MnFe3Co4 in R-3m / r2SCAN meta-GGA / net magnetization: 2.37 Bohr magnetons per atom
Ta4HgC2PS2 in P-6m2 / r2SCAN meta-GGA / formation energy per atom: -0.87 eV atom⁻¹
tetragonal TaNi5Te2 in I4/mmm / r2SCAN+rVV10 / atomic volume: 16.3 Å^3/atom
hexagonal Hf2BN in P-6m2 / r2SCAN meta-GGA / calculated bandgap energy: 0.00 eV
K12Cd6Te11 in Cm / r2SCAN+rVV10 / bulk modulus K: 18 GPa
tetragonal Li2PbSiO4 in I-42m / r2SCAN meta-GGA / atomic volume: 11.5 Å^3/atom
O3-NaScO2 / DD-RSH-CAM / calculated bandgap energy: 7.81 eV
hexagonal Zr2S in P6_3/mmc / r2SCAN+rVV10 / net magnetization: 0.00 Bohr magnetons per atom